DFT results

Q: What does transition-state theory on r²SCAN+rVV10 give for the reaction Ru(tmm)(CO)3 → Ru(tmm)(CO)2* + CO (Ru(tmm)(CO)3 = tricarbonyl(trimethylenemethane)ruthenium) at a full inhibitor layer of (dimethylamino)dimethyl(3,3,3-trifluoropropyl)silane (bound by SiMe2(C2H4CF3)(NMe2) + H* → SiC5H10F3* + C2H7N; 0.7 per nm²) on methylated amorphous SiO$_2$ with 2.8 Si-CH$_3$/nm² and 1.4 OH/nm² (model of SiOCH) (cell footprint 1.45 nm², gas pressure set to 10 Pa) (remark: not checked against measurements; one patch of a glass that a learned potential made; the slab may have a lower form; with estimated vibrations)?
A: The lg(k$_{des}$/s⁻¹) for gaseous product desorption, T = 250 °C is 12.5 and the base-10 logarithm of the reactive sticking coefficient, 250 °C is -18.5.